Simulation summary

HSE06 gives Pd3Ni13 (P-6m2) a net magnetization of 0.80 μ_B/atom. optB88-vdW gives MnFe3Co2 (Pm) a net magnetization of 2.09 μ_B/atom. PBEsol predicts that NiRu (Pm-3m) (on the lattice of NiFe) has a net magnetization of 0.00 μ_B/atom. LDA predicts that Co7In (Fm-3m) has a net magnetization of 1.20 μ_B/atom. PBEsol gives Dy3Ag3Si2Ge (P-62m) a net magnetization of 1.61 μ_B/atom. WC gives MnRhNiIn (Pmmm) a net magnetization of 1.14 μ_B/atom. vdW-DF gives SrNiMnGe2 (I-4m2) (on the lattice of SrPdMnGe2) a net magnetization of 0.59 μ_B/atom. HSE06 gives Pt7Ni5 (Pmm2) (-2% biaxial strain in the (010) plane) a net magnetization of 0.62 μ_B/atom. HSEsol gives Hf5Mn4Cu (P4/mmm) (-1.2% uniaxial strain along [110]) a net magnetization of 0.46 μ_B/atom. LAK gives Mg4MnCd3S4Te4 (Cm) (+3% uniaxial strain along [010]) a net magnetization of 0.31 μ_B/atom. optB88-vdW predicts that Co5O8 (F-43m) has a net magnetization of 0.38 μ_B/atom. optB86b-vdW+SOC gives Ni13CoIr2 (P4/mmm) a net magnetization of 0.52 μ_B/atom. PBEsol+SOC predicts that Mn2Co4GeSb (P4/mmm) has a net magnetization of 1.37 μ_B/atom. r2SCAN gives ScVCr2O6 (R3) (remark: not the ground state) a net magnetization of 0.80 μ_B/atom. r2SCAN gives CaCo2As2 (I4/mmm) a net magnetization of 0.33 μ_B/atom. HSE06 gives Y4Rh2Co2BC (I4/mmm) (-1.5% uniaxial strain along [001], other dimensions held) a net magnetization of 0.25 μ_B/atom. PBEsol predicts that V5Te8 (C2/m) has a net magnetization of 0.61 μ_B/atom. r2SCAN predicts that BiNi2GaO6 (R3) has a net magnetization of 0.20 μ_B/atom. rev-vdW-DF2 gives TiVPtS6 (Cm) a net magnetization of 0.11 μ_B/atom. PBEsol gives GdAgAl4Ge2 (R-3m) a net magnetization of 0.88 μ_B/atom. PBEsol predicts that Rb3CrTe4 (I-43m) (-0.5% biaxial strain in the (001) plane) has a net magnetization of 0.12 μ_B/atom. GAM predicts that CoNi5Al (I4mm) (on the lattice of CoCu5Al) has a net magnetization of 0.63 μ_B/atom. HSE06 predicts that SrCrO2 (P4/mmm) (+2% biaxial strain in the (100) plane) has a net magnetization of 0.00 μ_B/atom. LDA predicts that CoMn (P3m1) (+2.4% biaxial strain in the (10-10) plane, other dimensions held) has a net magnetization of 0.58 μ_B/atom. HSE06 predicts that Fe3Co6Ni2Pd4 (Cm) (Cm order with 33% unlike pairs) has a net magnetization of 1.61 μ_B/atom. r2SCAN+rVV10 gives CrPt5 (Cmmm) a net magnetization of 0.55 μ_B/atom. optB88-vdW gives Co2Pt5Ni3 (C2/m) a net magnetization of 0.76 μ_B/atom. r2SCAN gives HgMn6S7 (I-4m2) a net magnetization of 2.14 μ_B/atom. PBEsol gives Hf2VAl (P4/mmm) (on the lattice of Hf2VIn) a net magnetization of 0.07 μ_B/atom. PBEsol+SOC gives Ce2S2Te (P-3m1) (on the lattice of Lu2S2Te) a net magnetization of 0.37 μ_B/atom. r2SCAN gives RuCuAl (Imma) (+1% uniaxial strain along [001], other dimensions held) a net magnetization of 0.32 μ_B/atom. PBE+U predicts that Gd3AlP3 (Cmce) has a net magnetization of 3.12 μ_B/atom.